Simulation summary

Calculations on a La–Al defect pair ($\mathrm{La_{Hf}}$–$\mathrm{Al_{Hf}}$) in HfZrO$_4$ (Pc) (polar orthorhombic phase, Hf and Zr in alternate (001) planes, charge -1, spin 1/2, about C1 symmetry, nucleus: Al with 6 O at 1.88 to 2.02 Å, part of the defect, 1.88 Å from the atom with the most spin) with HSE06 (remark: this charge is never the stable one) yield a ²⁷Al C$_Q$ of -5.31 MHz, an EFG asymmetry parameter η of 0.60, a local spin population from Voronoi analysis of -0.011 electrons, a s-orbital spin population in the atom's PAW sphere of -0.003 electrons, a p-orbital spin population in the atom's PAW sphere of -0.005 electrons and a d contribution to the site's PAW-sphere spin magnetisation of -0.001 electrons.

Calculations on Se substituting for O in bixbyite In$_2$O$_3$ (Ia-3) (net spin 1 μB at charge +3 and 0 μB at charge +2, in a metastable form at charge +3) with HISS (remark: it has rearranged away from the named sites; one charge is never the lowest (negative U); such barriers missed their lab check, and real ones can be far lower) yield a classical electron capture barrier at charge +3 from the configuration coordinate diagram of 1.12 eV and a Marcus barrier height for electron trapping at the defect with charge +3 of 1.54 eV.

With transition-state theory on RPBE with rev-vdW-DF2's prefactor, we obtain for a single Ge adatom on bare RuAl(110) (remark: the same calculation in r2SCAN+rVV10 missed its lab check on barriers; the prefactor is assumed, and may be tenfold off) an adatom hop rate per path along the easy diffusion direction at 25 °C of 0.0089 s⁻¹, an adatom hop rate per path along the easy diffusion direction at 100 °C of 8.9 s⁻¹, an adatom hop rate per path along the easy diffusion direction at 250 °C of 23000 s⁻¹ and an adatom hop rate per path along the easy diffusion direction at 400 °C of 1.8e+06 s⁻¹.

Calculations on a Be–As defect pair ($\mathrm{Be_{Si}}$–$\mathrm{As_{Si}}$) in 4H-SiC (4H polytype, charge 0, spin 1/2, on the hexagonal site of Si and the quasi-cubic site of Si, about C1 symmetry, nucleus: Si with 4 C at 1.86 to 1.90 Å, 1.86 Å from the atom with the most spin, the 3rd highest in isotropic coupling's size of 3 such) with PBEsol on HSE06 geometries (remark: the isotropic part lacks core polarization) yield an isotropic part of the ²⁹Si hyperfine tensor of 16.4 MHz and a ²⁹Si anisotropic hyperfine parameter b (with A∥ = a + 2b) of 0.13 MHz.

With rev-vdW-DF2, we obtain for the sublimation 1/2 Ga2(C7H16NO)2(tBu)4(s) → GaC15H34NO(g) (C7H16NO has SMILES CC(C)(C)NCCC[O-]) (molecular crystal, space group C2/c, 4 formula units per primitive cell, an ordered model of a disordered crystal) (remark: this method missed its lab check on differences between like compounds; this functional's sublimation energies depend on the pseudopotentials) a vibrationless sublimation energy Δ$_{sub}$E at 0 K of 122.9 kJ/mol and a sublimation enthalpy at 298 K, estimated as the static lattice energy magnitude minus 2RT of 118.0 kJ/mol.

With optB88-vdW//rev-vdW-DF2, we obtain for the reaction Ni(dmap)2* → Ni(CH3N(CH3)CH2C(CH3)O)(dmap)* + H* on Ni/Si-terminated NiSi(111) precovered with 5.2 Cl per nm² (1.54 nm² cell, dmap: 1-dimethylamino-2-propoxide) (remark: the same calculation in rev-vdW-DF2 missed its lab check on clean surfaces' barriers; the layer rearranges into a higher form than its reference, and a lower one may exist; the search may have missed a lower arrangement of the layer; it binds differently on the clean surface) a transition-state destabilization relative to the clean surface, both energies referenced to the gas (positive = less stable) of 1.50 eV.

Calculations on decomposition of adsorbed CHCHCHCHCCH to adsorbed CHCHCHCH and adsorbed CHC on Hf/N-terminated HfN(100) with r2SCAN+rVV10//rev-vdW-DF2 (remark: not checked against measurements) yield a reaction energy at infinite separation of the adsorbed species of 0.41 eV.

Calculations on the band of the Si-C stretch of CH3 bonded to Si (mixed with the skeletal bend at Si bonded to C, two N and O; one mode per cell) at the reacting site after the step O-H* + SiMe2(NMe2)2 → O-SiMe(NMe2)2* + CH4 on hydroxylated (101) face of α-cristobalite SiO$_2$ with 4.9 OH nm⁻² present as single silanols (1.6 nm² cell) with r2SCAN+rVV10 (remark: the product may have lower forms) yield a participation of the named motion in the band of 52 %.

Calculations on an isolated Al adatom on Cu(110) under 1.5% biaxial compressive strain with transition-state theory on r2SCAN+rVV10 (remark: not checked against measurements) yield an adatom hop rate per path along the easy diffusion direction at 25 °C of 2.6e+08 s⁻¹, an adatom hop rate per path along the easy diffusion direction at 100 °C of 1.8e+09 s⁻¹, an adatom hop rate per path along the easy diffusion direction at 250 °C of 1.6e+10 s⁻¹ and an adatom hop rate per path along the easy diffusion direction at 400 °C of 5.3e+10 s⁻¹.

Calculations on Sn-alloyed polar Pca2₁ ZrO$_2$ with Sn on 6.25% of cation sites ((001) film at -2% biaxial strain, one quasi-random Zr30Sn2O64 cell, lowest unconstrained path found for polarization reversal in 32 formula units) with r2SCAN+rVV10 (remark: not checked against measurements; the path passes a structure below both polar states) yield a ferroelectric switching barrier of 26.6 meV per formula unit.

With r2SCAN, we obtain for a Zr–Al defect pair ($\mathrm{Zr_{Sc}}$–$\mathrm{Al_{Sc}}$) in cubic Sc$_2$O$_3$ (in its lowest form at each charge) (remark: not checked against measurements) a relaxation volume in charge state +1 with the Fermi level at the valence band maximum of -6.5 Å³, a V$_{rel}$ (q = +1, E$_F$ = CBM) of -5.2 Å³, a min. slope of formation energy vs. (001) biaxial tensile strain across orientational variants of the defect, q = +1, E$_F$ = VBM of 79 meV/%, a maximum dE_f/dε over defect orientations for biaxial tensile strain in the (001) plane, q = +1, E$_F$ at the VBM of 83 meV/%, a rate of change of the formation energy with uniaxial-stress tensile strain along [110], q = +1, Fermi energy at the valence band edge, lowest value over orientations of 24 meV/% and an upper limit over orientations of the formation energy vs. tensile strain slope, uniaxial stress along [110], charge +1, Fermi energy at the valence band edge of 37 meV/%.

Calculations on an O atom (bonded to 4 In; 2.83 Å from the defect) at an O vacancy (charge +2; the missing O was bonded to 4 In; nearest metals In at 2.2 Å, In at 2.4 Å, In at 2.6 Å, In at 2.7 Å and In at 3.5 Å) in amorphous ternary oxide containing indium and gallium in a mole ratio of 2 to 1 with LAK on r2SCAN geometries (remark: such values missed their lab check; a learned potential made the glass) yield an electric quadrupole coupling constant C_Q of the O-17 nucleus of 2.60 MHz.

Calculations on wurtzite-structure AlN with 8.33% of its cation sites occupied by Fe (stress-free, one quasi-random Al44Fe4N48 cell, lowest unconstrained path found for polarization reversal in 48 formula units) with r2SCAN+rVV10 (remark: not checked against measurements) yield a ferroelectric switching barrier of 91.5 meV per formula unit.

Calculations on GaAs (F-43m) with Sn on 3.12% of the As sites (6.9×10²⁰ cm⁻³) (periodic array of neutral dopants, at the undoped r2SCAN lattice, no spin-orbit coupling) with r2SCAN (remark: the same calculation in HSE06 missed its lab check; the mass is rough, as the band is strongly mixed) yield a free-hole optical mass m$_{opt}$ of 0.404 m₀ and a ħω_p of 1.53 eV.

Calculations on the recoil ejection of TiCl3 from the surface of Cl-modified TiN(100) (16.8 Cl nm⁻² added to the bare surface) (kick along the outward normal to the group TiCl3 as a whole, which has 3 Ti-Cl bonds to the surface and whose Ti lies 1.69 Å below the highest atom, 0.71 nm² cell at 0 K, one trajectory after a recoil of 2.662 eV) with r2SCAN molecular dynamics (remark: may be off, as the trajectory didn't conserve energy well) yield a sphere-integrated magnetic moment on the TiCl$_3$ fragment after 30.45 fs of 0.00 Bohr magnetons, a sphere-integrated magnetic moment on the TiCl$_3$ fragment after 66.94 fs of 0.00 Bohr magnetons, a sphere-integrated magnetic moment on the TiCl$_3$ fragment after 131.5 fs of 0.55 Bohr magnetons, a sphere-integrated magnetic moment on the TiCl$_3$ fragment after 235.36 fs of 0.77 Bohr magnetons and a sphere-integrated magnetic moment on the TiCl$_3$ fragment after 330.79 fs of 0.76 Bohr magnetons.

Calculations on a free-standing (110) film of 6 cation layers cut from tetragonal (P42/nmc) ZrO2 (indexed on a 3.6 × 3.6 × 5.2 Å cell, with 1 HCl taken up on each face per 26 Å² cell) with PBEsol on r2SCAN+rVV10 geometries (remark: not checked against measurements; the bare film is only metastable; it may have no barrier to the lower form; only metastable) yield an average adsorption energy E$_{ads}$ per HCl molecule, referenced to the clean slab (negative if favourable) of -1.733 eV.

With rev-vdW-DF2 with spin-orbit coupling, we obtain for a vertically stacked bilayer of SnSSe over GaSe (SnSSe ordered Se-Sn-S from below) in AbbA CaB stacking (sites lettered from the bottom, anions in capitals, strained to a common lattice) (remark: not checked against measurements) a VB maximum position w.r.t. the vacuum above the slab (at 0.21 of the Γ→K segment) of -6.220 eV, a layer-projected weight of the valence band maximum (VBM) on layer 1 from the bottom of 84 %, a layer-projected weight of the valence band maximum (VBM) on layer 2 from the bottom of 16 %, a conduction band minimum at M relative to the top vacuum level of -5.700 eV, a wavefunction weight on layer 1 from the bottom at the conduction band edge E$_c$ of 2 % and a wavefunction weight on layer 2 from the bottom at the conduction band edge E$_c$ of 98 %.

Calculations on an O atom (bonded to 1 In and 2 Ga; 2.40 Å from the defect) at an O vacancy holding one H (charge -1; as H on metal; the missing O was bonded to 1 In, 2 Ga and 1 Zn; nearest metals Ga at 1.8 Å, Ga at 2.2 Å, In at 2.5 Å, Ga at 3.0 Å and Zn at 3.2 Å) in amorphous InGaZnO_x (In/Ga/Zn molar ratio 3/2/1) with HSE06 on r2SCAN geometries (remark: such values missed their lab check; a learned potential made the glass; it may ionize in a larger cell; metals trap two of the electrons, and in HSE06 such forms are almost never as stable as charge +1; includes a lasting rearrangement of the glass) yield an electric quadrupole coupling constant C_Q of the O-17 nucleus of 5.17 MHz.

Calculations on an Al vacancy near the interface of pseudomorphic Al0.25Ga0.75N on GaN(0001) (4.2 Å into the Al0.25Ga0.75N from interface 1, the Ga face, (0001), of GaN against Al0.25Ga0.75N, at a site bonded to 4 N) with HSE06 (remark: one site in one model; a metastable level; the defect moves or rebonds away from this site; a broken-symmetry spin state; this method missed its lab check) yield an E$_t$ − E$_v$ (+2/+1), GaN of 1.07 eV, a thermodynamic transition level (+2/+1), energy below the conduction band edge of GaN of 2.15 eV, an E$_t$ − E$_v$ (+2/+1), Al$_{0.25}$Ga$_{0.75}$N of 1.24 eV and a thermodynamic transition level (+2/+1), energy below the conduction band edge of Al$_{0.25}$Ga$_{0.75}$N of 2.47 eV.

Calculations on Ge on Al's site next to Mg on Al's site in alpha-Al2O3 (R-3c) (charge -1, spin 1/2, about C3 symmetry, nucleus: O with 3 Al at 1.82 to 1.94 Å and 1 Ge at 2.04 Å, 2.04 Å from the atom with the most spin, mean of 3 alike) with HSE06 (remark: this charge is never the stable one) yield a ¹⁷O HFC principal value A$_{ii}$ (lowest in magnitude) of -114 MHz, an intermediate-magnitude principal value of the ¹⁷O hyperfine tensor of -115 MHz, an oxygen-17 hyperfine interaction tensor eigenvalue farthest from zero of -173 MHz and a core-polarization contribution to the ¹⁷O isotropic hyperfine coupling constant of 14.2 MHz.

Calculations on the reaction Si2Cl6* → SiCl2SiCl3* + Cl* on Si-terminated IrSi(011) (axes b < a < c) precovered with 2.5 CH2CHCH2 per nm² (1.57 nm² cell) with harmonic transition-state theory on optB88-vdW//rev-vdW-DF2 (remark: the same calculation in rev-vdW-DF2 missed its lab check on clean surfaces' barriers; the barrier may be too high, as the path starts above the reactants' lowest state; may be too fast, as any rise to the separated fragments isn't counted) yield a log10 of the forward rate constant in s⁻¹ at 200 °C of -1.2, a log10 of the forward rate constant in s⁻¹ at 300 °C of 1.2, a log10 of the forward rate constant in s⁻¹ at 400 °C of 2.8 and a log10(reaction probability per collision from the gas) at 300 °C, site blocking by the layer ignored of -10.0.

Calculations on a surface Hf atom (bonded to H and 6 O; 0.9 Å below the adsorbate-free surface's top heavy atom) beside intact adsorbed SiH(NMe2)3 on pristine (-111) facet of m-HfO$_2$ (coverage 0.76 per nm²) with r2SCAN ΔSCF on r2SCAN+rVV10 geometries (remark: its lab check passed, but had no case like this; less sure for a transition metal in a compound) yield a Hf 4f7/2 binding energy shift relative to the substrate peak of -0.33 eV, a Hf 4f7/2 XPS shift due to initial-state effects, measured from the substrate's own peak of -0.38 eV and a core-hole screening contribution to the Hf 4f7/2 BE shift relative to the substrate signal of 0.05 eV.

Calculations on the band of the antisymmetric stretch of H bonded to Mo and Si (mixed with the symmetric stretch of H bonded to Mo and Si; 2 modes per cell) at the reacting site after the step SiH4 → SiH3* + H* on Mo(110) with no preadsorbed species (1.1 nm² cell) with PBEsol (remark: not checked against measurements; the product may have lower forms) yield a per-cell infrared absorption intensity for light polarized normal to the surface of 1.3 km/mol.

Calculations on the reaction H(g) → H(surface) on H-covered cubic TaN(100) at a coverage of 15.6 H atoms/nm², starting from the clean surface (0.77 nm² cell) with RPBE//r2SCAN+rVV10 (remark: not checked against measurements; a rebuilt layer, which a real surface needn't reach; r2SCAN+rVV10's magnetism here may be an artefact; the slab may be too thin; the starting surface has a lower form) yield a cumulative average reaction energy up to this coverage, starting from zero of -2.59 eV.

With CCSD(T)//ωB97X-D3(BJ), we obtain for the fragmentation of gaseous SiCl$_3$(OAc) into SiCl$_3$ and OAc⁻ upon electron capture (remark: not checked against measurements) a minimum energy thermochemically required for the reaction at 0 K of 1.85 eV.

Calculations on Zr on La's site next to interstitial O in hexagonal La2O3 (P-3m1) (charge 0, spin 1/2, about Cs symmetry, nucleus: La with 7 O at 2.33 to 2.91 Å, 5.29 Å from the atom with the most spin) with HSE06 (remark: this charge is never the stable one; the isotropic part lacks core polarization) yield a smallest-magnitude principal value of the HFC tensor A(¹³⁹La) of -4.86 MHz, a principal ¹³⁹La hyperfine coupling of second-largest magnitude of -6.05 MHz and a ¹³⁹La A-tensor principal component (largest in magnitude) of -6.24 MHz.

Calculations on Al on Ge's site next to F on O's site in α-quartz GeO2 (P3121) (charge -1, spin 1/2, about C1 symmetry, nucleus: Al with 3 O at 1.72 to 1.74 Å and 1 F at 1.73 Å, part of the defect, 3.28 Å from the atom with the most spin) with PBEsol on HSE06 geometries (remark: this charge is never the stable one; the isotropic part lacks core polarization) yield an isotropic component of the aluminum-27 hyperfine interaction of 3.95 MHz and an axial part b of the aluminum-27 hyperfine interaction (A∥ = A$_{iso}$ + 2b) of 0.57 MHz.

Calculations on Br at a vacancy trap on the Si sublattice of TiSi$_2$ (Cmcm) (the lowest of the inequivalent Si sites, Br next to 4 Ti and 8 Si, including the vacancy's formation, Br taken from Br2 gas, removed Si referred to the pure element) with r2SCAN (remark: not checked against measurements) yield a solution energy without ZPE correction of 3.07 eV and an E$_{sol}$ (with ZPE) of 3.09 eV.

Calculations on SiH$_2$Cl$_2$* → SiH$_2$Cl* + Cl* on a CoSi(100) slab (Co/Si-terminated) with a preadsorbed Cp coverage of 1.9 nm⁻² (1.56 nm² cell) with RPBE//rev-vdW-DF2 (remark: the barrier may be too high, as the path starts above the reactants' lowest state; the clean surface's value is doubtful; the clean surface's cell may differ in width) yield a transition-state destabilization relative to the clean surface, both energies referenced to the gas (positive = less stable) of 0.08 eV.

Calculations on the band of the rock of CH3 bonded to N (the higher in wavenumber of 2 such; one mode per cell) at the reacting site after the step SiMe3(NMe2) → SiMe3* + NMe2* on bare InAs(110) (1.6 nm² cell) with rev-vdW-DF2 (remark: the product may have lower forms) yield a band position (harmonic approximation) of 1206 cm^-1.

With HSE06, we obtain for a Fe–In defect pair ($\mathrm{Fe_{i}}$–$\mathrm{In_{Si}}$) in Si (in its lowest form at each charge) a P$_{min}$ (q = 0), lowest principal value of the elastic dipole tensor P$_{ij}$ (P > 0 for expansion) of 8.6 eV, an intermediate eigenvalue of the elastic dipole tensor in charge state 0 (positive for lattice expansion) of 10.6 eV and a highest principal component of the elastic dipole tensor, P$_{max}$ (charge state 0, positive for expansion of the host) of 11.1 eV.

With r2SCAN+rVV10, we obtain for a free-standing 6-cation-layer (0001) slab of hexagonal P-3m1 La$_2$O$_3$ (indexed on a 3.9 × 3.9 × 6.1 Å cell, 2×2 cell, bare, doped with 1 Si for La and 1 N for O per 53 Å² cell, dopants in the second cation layer) (remark: not checked against measurements) an average effective coordination number of Si of 4.0, an avg. bond length (Si) of 1.689 Å, an average Bader charge on the silicon atoms of 3.14 e, a mean cation CN of N of 4, an avg. bond length (N) of 2.200 Å and an average Bader charge on the nitrogen atoms of -1.97 e.